Simulation summary

* monoclinic Sc5MoN6 in C2/m: r2SCAN+rVV10 adhesion energy per unit area on MgO(001) at the r²SCAN+rVV10 level 0.74 J/m^2, r2SCAN+rVV10 interface energy with MgO(001) 2.94 J/m^2, wetting ratio W_ad/2γ with MgO(001) (r²SCAN+rVV10) 0.15
* tetragonal HfTaAl6 in P4/mmm: r2SCAN+rVV10 adhesion energy per unit area on MgO(001) at the r²SCAN+rVV10 level 0.75 J/m^2, r2SCAN+rVV10 interface energy with MgO(001) 2.45 J/m^2, wetting ratio W_ad/2γ with MgO(001) (r²SCAN+rVV10) 0.19
* V6Cr5Co in Immm: r2SCAN+rVV10 adhesion energy per unit area on MgO(001) at the r²SCAN+rVV10 level 1.40 J/m^2, wetting ratio W_ad/2γ with MgO(001) (r²SCAN+rVV10) 0.22
* YAl2Si2 in P-3m1: r2SCAN+rVV10 adhesion energy per unit area on MgO(001) at the r²SCAN+rVV10 level 0.76 J/m^2, r2SCAN+rVV10 interface energy with MgO(001) 1.53 J/m^2, wetting ratio W_ad/2γ with MgO(001) (r²SCAN+rVV10) 0.37